The band of the O-H stretch of weakly hydrogen-bonded OH bonded to Si (one mode per cell) at the reacting site after the step Ga-O-H* + HfCl4 → Ga-O-HfCl3* + HCl (earlier: GaMe3 binds at O-H and loses Me as CH4, then H2O replaces the grafted group's Me with OH, releasing CH4 (twice)) on α-cristobalite SiO2(101) with 4.9 single silanols per nm² (1.6 nm² cell) was studied in PBEsol (remark: not checked against measurements; another conformer than in r2SCAN+rVV10; the product may have lower forms), where its infrared intensity per cell for polarization perpendicular to the surface equals 14 km/mol.
Within PBEsol, the band of the antisymmetric Si-C stretch of CH3 bonded to Si (mixed with the rock of CH3 bonded to Si; 2 modes per cell) at the reacting site after the step O-H* + SiMe3(NMe2) → O-SiMe3* + HNMe2 on (111) face of silicon with one OH grafted onto each outermost silicon atom (simulation cell of 1.2 nm²) (remark: not checked against measurements; an idealized termination; the product may have lower forms; rough, from few k-points) is found to have a sum of the two in-plane components of the infrared intensity per cell of 1.5 km/mol.